DFT results

Q: What does HSE06 hybrid DFT give for Fe12Co3Ni (Pm-3m)?
A: The near-Fermi-level density of states (DOS, window half-width ≈ 0.4 eV) is 0.314 states/eV per atom, the spin polarization around the Fermi energy is -45.99 % and the highest spin moment of any atom is 3.070 μB.

Q: What does DFT-LDA give for tetragonal ScCoBN (P4/nmm, no. 129)?
A: The near-Fermi-level density of states (DOS, window half-width ≈ 0.4 eV) is 0.369 states/eV per atom.